Calculated properties

crystal  space group  theory  remark  formation energy [eV/atom]
monoclinic CsFeTe2  C2/c  MS2  doubtful: it includes the strain energy of another functional's geometry  -0.5
orthorhombic SrPbTi2O6  Pmm2  DFT (PBEsol)  -  -2.8
orthorhombic CaTeO4  Cmcm  DFT (PBEsol)  -  -1.7
tetragonal Fe2CoPd5  P4/mmm  PET-OMat-S (machine-learned potential)  -  -0.1
tetragonal RbZn2AsSe  I-4m2  DFT-LDA  -  -0.4
monoclinic ordered Zr0.25Ti0.75O2  Cm  DFT-LDA  doubtful: it includes the strain energy of another functional's geometry  -3.5
trigonal Hf3O  P312  DFT (PBE)  doubtful: it includes the strain energy of another functional's geometry  -1.3
rhombohedral ZnAu2PbSn2  R3m  DFT-LDA  -  0.0
tetragonal Hf2Si2PI  P4mm  DFT (PBE)  -  -0.6
PbSi9  I-4  DFT (PBE)  -  0.1
cubic ordered Sn0.5Ge0.5Te  Fd-3m  r2SCAN meta-GGA  -  -0.1
tetragonal V2MoS6  P42/mnm  r2SCAN meta-GGA  doubtful: it includes the strain energy of another functional's geometry  -0.8